First-principles data

GGA-PBEsol predicts that the band of the O-Si stretch of SiH3 bonded to O (mixed with the antisymmetric deformation of SiH3 bonded to O; skeletal bend at Al bonded to six O; one mode per cell) at the reacting site after the step O-H* + SiH3(NSi2H6) → O-SiH3* + disilazane on hydroxyl-terminated α-Al<sub>2</sub>O<sub>3</sub>(0001) (15.3 μ-OH/nm²) (1.4 nm² surface cell) (remark: the product may have lower forms) has a mean bond length ⟨r⟩ of the stretching bonds of 1.636 Å.

rev-vdW-DF2 predicts that the band of the Si-O stretch of OH bonded to Si (mixed with the motion of the slab's own bonds; the higher in wavenumber of 2 such; one mode per cell) at the reacting site after the step O-H* + HfCp(NMe2)3 → O-Hf(C5H5)(NMe2)2* + HNMe2 on hydroxylated (101) face of α-cristobalite SiO<sub>2</sub> with 4.9 OH nm⁻² present as single silanols (1.6 nm² surface cell) (remark: the product may have lower forms) has a mean bond length ⟨r⟩ of the stretching bonds of 1.623 Å.

rev-vdW-DF2 gives the band of the symmetric Ge-H stretch of GeH2 bonded to Ge (one mode per cell) at the reacting site after the step Ge2H6(g) → Ge2H5* + H* (at neighbouring atoms of two dimers in one row (bare Si and bare Si)) on adsorbate-free Si(001)-(2x1) (2.4 nm² surface cell) (remark: the product may have lower forms) a mean bond length ⟨r⟩ of the stretching bonds of 1.539 Å.

rev-vdW-DF2 gives the band of the C-H stretch of CH3 bonded to N (the 2nd highest in wavenumber of 5 such; 4 modes per cell) at the reacting site after the step Hf(NMe2)4 → Hf(NMe2)3* + NMe2* on clean Ru(0001) (1.0 nm² surface cell) (remark: the product may have lower forms) a mean bond length ⟨r⟩ of the stretching bonds of 1.110 Å.

GGA-PBEsol predicts that the band of the N-H stretch of hydrogen-bonded NH bonded to two Si (the higher in wavenumber of 2 such; one mode per cell) at the reacting site after the step N-H* + SiH2I2 → N-SiH2I* + HI on NH<sub>2</sub>/NH-terminated β-Si<sub>3</sub>N<sub>4</sub>(0001) (6.0 NH<sub>2</sub> nm⁻², 6.0 NH nm⁻²) (1.5 nm² surface cell) (remark: the product may have lower forms) has a mean bond length ⟨r⟩ of the stretching bonds of 1.046 Å.

r2SCAN+rVV10 predicts that the band of the O-H stretch of hydrogen-bonded OH bonded to two Hf (one mode per cell) at the reacting site before the step O-H* + ZnEt2 → O-ZnEt* + C2H6 on hydroxylated (-111) face of monoclinic-phase HfO<sub>2</sub> with singly coordinated OH at 2.3 nm⁻² and bridging OH at 2.3 nm⁻² (1.3 nm² surface cell) has a mean bond length ⟨r⟩ of the stretching bonds of 0.997 Å, a Cartesian harmonic force constant k coupling the two atoms along their bond of 34.0 eV/Å² and a H-bond length d(H···O) of 1.73 Å.

rev-vdW-DF2 predicts that the band of the Si-O stretch of O bonded to Si and two Zr (mixed with the skeletal bend at Si bonded to three C and O; one mode per cell) at the reacting site after the step O-H* + SiMe3(NMe2) → O-SiMe3* + HNMe2 on hydroxyl-covered monoclinic ZrO<sub>2</sub>(-111) with 4.5 bridged OH groups per nm² (1.3 nm² surface cell) (remark: the product may have lower forms) has a mean bond length ⟨r⟩ of the stretching bonds of 1.673 Å.

GGA-PBEsol predicts that the band of the symmetric C-H stretch of CH3 bonded to N (2 modes per cell) at the reacting site after the step SiMe3(NMe2) → SiMe3* + NMe2* on bare AlN(10-10) (0.9 nm² surface cell) (remark: the product may have lower forms) has a mean bond length ⟨r⟩ of the stretching bonds of 1.115 Å.

GGA-PBEsol gives the band of the antisymmetric Si-H stretch of SiH2 bonded to two Si (one mode per cell) at the reacting site after the step Si2H6(g) → Si2H5* + H* (at the two atoms of one dimer (bare Si and bare Si)) on clean Si0.25Ge0.75(001)-2×1 (2.5 nm² surface cell) (remark: the product may have lower forms) a mean bond length ⟨r⟩ of the stretching bonds of 1.503 Å.

rev-vdW-DF2 predicts that the band of the Ge-H stretch of GeH bonded to Ge and two Si (one mode per cell) at the reacting site before the step Si-H* + Hf(NMe2)4 → Si-Hf(NMe2)3* + HNMe2 on H-passivated Si<sub>0.5</sub>Ge<sub>0.5</sub>(100)-2×1 surface with one H atom per dimer atom (1.2 nm² surface cell) (remark: one random arrangement of the alloy) has a mean bond length ⟨r⟩ of the stretching bonds of 1.554 Å.

GGA-PBEsol gives the band of the symmetric Ge-H stretch of GeH3 bonded to Ge (one mode per cell) at the reacting site after the step GeH4(g) → GeH3* + H* (at two bonded surface atoms (bare Ge and bare Ge)) on otherwise H-covered Ge(110) (1.4 nm² cell) (remark: the product may have lower forms) a mean bond length ⟨r⟩ of the stretching bonds of 1.539 Å.

r2SCAN+rVV10 gives the band of the Mo-O stretch of O bonded to Mo (one mode per cell) at the reacting site after the step O-H* + MoO2Cl2 → O-MoO2Cl* + HCl on hydroxylated wurtzite ZnO(0001) (5.6 bridging OH/nm²) (1.1 nm² surface cell) (remark: the slab has an unscreened polarization field; the product may have lower forms) a mean bond length ⟨r⟩ of the stretching bonds of 1.690 Å and a Cartesian harmonic force constant k coupling the two atoms along their bond of 49.4 eV/Å².